formula; space group; system; method; remark; result
FeCoNi2; I4/mmm; +2.4% biaxial strain in the (001) plane; EAM (force field); -; "energy relative to the unstrained cell 3.946 meV/atom; mean in-plane stress, positive in tension 1.959 GPa"
cubic magnesium silicide (Mg2Si); Fm-3m; +2.4% uniaxial strain along [111], other dimensions held; PET-MAD-S 1.6 (machine-learned potential); -; "energy relative to the unstrained cell 4.533 meV/atom; uniaxial stress, positive in tension 2.747 GPa"
Mn2TiS4; Cm; -0.8% biaxial strain in the (001) plane; PET-OMat-S (machine-learned potential); -; "energy relative to the unstrained cell 0.636 meV/atom; mean in-plane stress, positive in tension -0.824 GPa"
chalcopyrite-type zinc germanium phosphide; -; +3% uniaxial strain along [110]; PBEsol; -; "energy relative to the unstrained cell 6.733 meV/atom; uniaxial stress, positive in tension 3.660 GPa"
monoclinic calcium orthovanadate (Ca3V2O8); C2/m; -2.25% uniaxial strain along [010]; r2SCAN; -; "energy relative to the unstrained cell 2.667 meV/atom; uniaxial stress, positive in tension -2.718 GPa"
tetragonal Hf2GeSiO8; I-4; +1.5% biaxial strain in the (001) plane, other dimensions held; PBEsol; -; "energy relative to the unstrained cell 8.076 meV/atom; mean in-plane stress, positive in tension 8.952 GPa"
orthorhombic cyanogen (C2N2); Pbca; +1% biaxial strain in the (001) plane; PET-OMat-S+D3(BJ) (machine-learned potential); -; "energy relative to the unstrained cell 0.188 meV/atom; mean in-plane stress, positive in tension 0.161 GPa"
rhombohedral antimony telluride; -; +3.38% shear strain between [1-100] and [0001]; r2SCAN+D3(BJ); -; "energy relative to the unstrained cell 2.096 meV/atom; shear stress 0.558 GPa"
VPt3; Pm-3m; +3% biaxial strain in the (001) plane, other dimensions held; MEAM (force field); -; "energy relative to the unstrained cell 44.10 meV/atom; mean in-plane stress, positive in tension 15.26 GPa"
triclinic Au8In2Bi; P-1; -1.6% biaxial strain in the (100) plane; MACE-MPA-0 (machine-learned potential); doubtful; "energy relative to the unstrained cell 1.328 meV/atom; mean in-plane stress, positive in tension -0.628 GPa"
CaTiGe2O7; C2; -0.5% biaxial strain in the (001) plane; r2SCAN; -; "energy relative to the unstrained cell 0.463 meV/atom; mean in-plane stress, positive in tension -0.946 GPa"
SrPtCuGa2; P4/nmm; +0.5% biaxial strain in the (001) plane; PET-MAD-S 1.6 (machine-learned potential); -; "energy relative to the unstrained cell 0.260 meV/atom; mean in-plane stress, positive in tension 0.419 GPa"
tetragonal GeSiO4; P-421m; +0.8% biaxial strain in the (100) plane; PBEsol; -; "energy relative to the unstrained cell 1.510 meV/atom; mean in-plane stress, positive in tension 3.851 GPa"
tetragonal Sr4Ir4Ga2SiGe; I4mm; -1.2% uniaxial strain along [100]; PET-OMAD-S (machine-learned potential); -; "energy relative to the unstrained cell 1.278 meV/atom; uniaxial stress, positive in tension -1.589 GPa"
monoclinic iridium pernitride (IrN2); P21/c; +0.5% uniaxial strain along [010]; PET-OMat-S (machine-learned potential); -; "energy relative to the unstrained cell 0.565 meV/atom; uniaxial stress, positive in tension 3.972 GPa"
tetragonal AgAl2S4; P-42m; +1% biaxial strain in the (001) plane; PET-OMat-S (machine-learned potential); -; "energy relative to the unstrained cell 1.016 meV/atom; mean in-plane stress, positive in tension 0.723 GPa"
tetragonal TiNi4Al5; P4/mmm; +1% biaxial strain in the (001) plane; MEAM (force field); doubtful: it relaxed to a cell whose proportions differ from the given one's by over 8%; "energy relative to the unstrained cell 1.288 meV/atom; mean in-plane stress, positive in tension 1.659 GPa"
tetragonal V2GaS4; I41/amd; +2% uniaxial strain along [110], other dimensions held; PET-OMat-S (machine-learned potential); doubtful; "energy relative to the unstrained cell 2.970 meV/atom; uniaxial stress, positive in tension 2.547 GPa"
monoclinic Rh5Ge; C2/m; +1.5% biaxial strain in the (001) plane; MACE-MPA-0 (machine-learned potential); -; "energy relative to the unstrained cell 8.134 meV/atom; mean in-plane stress, positive in tension 5.890 GPa"
rock-salt YN; Fm-3m; +0.75% uniaxial strain along [001]; MACE-MPA-0 (machine-learned potential); -; "energy relative to the unstrained cell 0.687 meV/atom; uniaxial stress, positive in tension 1.954 GPa"
HfOS; P213; +3% uniaxial strain along [001]; PBEsol; -; "energy relative to the unstrained cell 6.207 meV/atom; uniaxial stress, positive in tension 4.385 GPa"
monoclinic Ba6Sr5CaMg4; C2/m; +2% biaxial strain in the (010) plane, other dimensions held; MACE-MPA-0 (machine-learned potential); -; "energy relative to the unstrained cell 3.684 meV/atom; mean in-plane stress, positive in tension 0.587 GPa"
monoclinic In4PbGe3Te4; Pm; +0.75% biaxial strain in the (001) plane; r2SCAN+rVV10; -; "energy relative to the unstrained cell 0.893 meV/atom; mean in-plane stress, positive in tension 0.478 GPa"
hexagonal BaCo2Si; P63/mmc; -3.6% biaxial strain in the (0001) plane, other dimensions held; LDA; doubtful; "energy relative to the unstrained cell 42.28 meV/atom; mean in-plane stress, positive in tension -11.30 GPa"